| Formula | Space group | System | Method | Remark | Result | measured |
|---|---|---|---|---|---|---|
| InAlSe₂S | Cc | - | r²SCAN+rVV10 | - | formation energy -0.87 eV atom⁻¹ | - |
| ordered PdSe₀.₅S₀.₅ | P4₂/m | - | r²SCAN+rVV10 | - | density 7.29 g/cc; formation energy with respect to competing phases 7 meV per atom; E_coh 4.09 eV atom⁻¹; total density of states (TDOS) at EF 0.02 per eV per atom | - |
| AlHTe | P2₁2₁2₁ | - | r²SCAN+rVV10 | - | volume 20.2 A^3/atom | - |
| V₉Cr₃Ni₄ | P4₂/mmc | - | r²SCAN | - | shear modulus 108 GPa; Young modulus 273 GPa | - |
| Ta₃N₂ | P6₃/mmc | - | r²SCAN | - | formation energy -0.99 eV atom⁻¹ | - |
| Pt₂GaB₂ | C2/m | - | r²SCAN | - | magnetic moment per atom 0.00 Bohr magnetons per atom | - |
| Mg(CF₄)₃(PF₆)₂ | P1 | - | r²SCAN+rVV10 | - | formation energy -2.49 eV atom⁻¹ | - |
| NaThFe₄Si₄ | P4/mmm | - | r²SCAN | - | volume 16.0 A^3/atom | - |
| Bi₂RuO₆ | C2/c | - | r²SCAN | - | formation energy -1.16 eV atom⁻¹ | - |
| Cs₂Mn₃S₄ | Ibam | - | HSE06 | - | calculated electronic band gap 3.47 eV | - |
| CaYMgNbO6 | P21 | - | r²SCAN | - | formation energy -3.34 eV atom⁻¹ | - |
| MnFeAl₃Si | P4₂/mnm | spin-restricted | r²SCAN | - | formation energy -0.23 eV atom⁻¹ | - |
| CaBe₅P₄(100) slab | P2₁/c | - | r²SCAN | - | surface energy 0.61 J/m^2 | - |
| Li3S2 | R-3 | - | r²SCAN | - | magnetic moment per atom 0.00 Bohr magnetons per atom | - |
| Ni2Cu9P4 | I4/m | no spin | r²SCAN+rVV10 | - | formation energy -0.06 eV atom⁻¹ | - |
| K₂Ba₂OTe₂ | I4/mmm | - | DD-RSH-CAM with spin-orbit coupling | - | calculated electronic band gap 3.77 eV | - |
| Co₃Ga₂ | R-3m | - | r²SCAN+rVV10 | the magnetic order is undecided | max. atomic moment 2.24 μB; net magnetization 0.69 T; abs((N_↑ − N_↓)/(N_↑ + N_↓)) at EF 16 %; magnetic energy difference ΔE = E_other − EFM (lowest-energy other order) 3 meV per magnetic atom | - |
| SrMn₂Ge | P4/nmm | - | r²SCAN | - | formation energy -0.42 eV atom⁻¹ | - |
| FeRu | R-3m | (01-12) surface | r²SCAN | - | work function φ 4.92 eV | - |
| RaRuO₃ | Pm-3m | - | r²SCAN | - | calculated electronic band gap 0.00 eV | - |
| GeTe | R-3m | no spin | r²SCAN+rVV10 | - | density 5.84 g/cc; E_coh 3.35 eV atom⁻¹; total density of states (TDOS) at EF 0.034 per eV per atom | GeTe (R3m): density 6.14 g/cm³, cohesive energy 589 kJ/mol, or 3.05 eV per atom (heats of formation) |
| ScIn₃Se₆ | R-3m | - | r²SCAN+rVV10 | - | density 5.75 g/cc; formation energy with respect to competing phases 120 meV per atom; E_coh 3.72 eV atom⁻¹; total density of states (TDOS) at EF 0.26 per eV per atom | - |
| CoO | C2/m | - | r²SCAN+U | - | formation energy -1.20 eV atom⁻¹ | CoO (cubic, Fm-3m): formation enthalpy -239.3 kJ/mol (298 K) |
| Mg₃IrO₆ | P-31c | - | r²SCAN | the magnetic order is undecided | max. atomic moment 1.10 μB; net magnetization 0.00 T | - |